## TaN (tantalum mononitride) (#187), WC-type structure, in hydrostatic tension
r²SCAN results
remark: past the first instability in r2SCAN
shortest Ta–N bond length at peak stress among bonds present in the unstrained crystal: 2.58 angstrom
max. Ta-N interatomic distance at max. stress (zero-strain neighbor list): 2.58 angstrom